Computed values

TcO3Cl (R3m) by r2SCAN+rVV10 -> calculated band-gap energy 3.35 eV